1. Fe3Gd4MnSi4 in I-42m: PET-OMat-S (machine-learned potential) formation energy -0.6 eV/atom
2. In5GaSb6 in C222: DFT (r2SCAN) volume 34 Å³/atom
3. Al4Cu2Rh in C2/m: r²SCAN+rVV10 density of states within about 0.2 eV of the Fermi level 0.322 states/eV per atom
4. Cl5MoNa2O in I4mm: PET-OMat-S (machine-learned potential) volume 30 Å³/atom
5. Zn3Ga2Se6 in R3, +2% biaxial strain in the (10-10) plane: DFT (PBEsol) mean electron effective mass 0.12 m_e
6. CdCs2GeTe4 in I-42m: evGW0@PBEsol calculated band gap 2.1 eV
7. Cd4HgMgSe4Te2 in Pmm2, at a pressure of 3 GPa: DFT (r2SCAN) volume 29 Å³/atom
8. Cr3Si-type Nb3Si, ε = +2.4% along [001], all other strain components zero: DFT (PBEsol) (remark: doubtful) energy relative to the unstrained cell 8.485 meV/atom
9. Rh2Si2U in Fmmm, (110) in-plane biaxial strain of +2.25%: hybrid DFT (HSE06) calculated band gap 0.0 eV
10. CaGaP2O8 in C2/m, on the lattice of BaGaP2O8: DFT (r2SCAN) density of states within about 0.4 eV of the Fermi level 0.674 states/eV per atom
11. In2O3 in C2/m: hybrid DFT (HSE06) calculated band gap 2.0 eV; vs expt.: In2O3 (Ia-3): band gap 2.8 eV (indirect)
12. NaGeO in I4/mmm: DFT (r2SCAN) density 3.715 g/cm³, mean distance to the nearest neighbour 1.953 Å, lattice constant a 3.182 Å, lattice constant c 19.71 Å, mean distance from the Na site to its 5 nearest neighbours 2.306 Å
13. Mn5S6 in P-31c: DFT (PBEsol) (remark: not the ground state) net magnetic moment 0.9 μB/atom
14. ordered In0.2Al0.8P0.2Sb0.8 in I-4: SCAN+rVV10 calculated smallest direct gap 1.670 eV
15. LaMnSb2 in P4/nmm: AM05 net magnetic moment 0.0 μB/atom
16. BiIn2SbTe6 in Cm: r²SCAN+D3(BJ) volume 33 Å³/atom